Computed values

Formula	Case	Theory	Result
silanol-terminated SiO2 (α-cristobalite, (101) face) with 4.9 single ≡Si–OH sites per nm²	C atom (in a molecule with no bond to the surface; bonded to 2 O and C) of intact adsorbed tBuCOOH, surface coverage 0.61 nm⁻²	r²SCAN on r²SCAN+rVV10 geometries	net Bader charge of the carbon atom in the ground state 1.58 e; final-state partial charge on C from Bader analysis, including the charge of the core hole 0.49 e; core-hole-induced increase in the adsorbate's Bader electron count (overestimates CT) 0.10
uncovered (0001) face of ruthenium	C atom (bonded to 2 H, N and C; one of 3 alike) of intact adsorbed NEt3, surface coverage 0.99 nm⁻²	r²SCAN on r²SCAN+rVV10 geometries	net Bader charge of the carbon atom in the ground state 0.32 e; final-state partial charge on C from Bader analysis, including the charge of the core hole -0.78 e; core-hole-induced increase in the adsorbate's Bader electron count (overestimates CT) 0.46; full span of initial-state C 1s XPS shifts within the set of like atoms (highest − lowest) 0.05 eV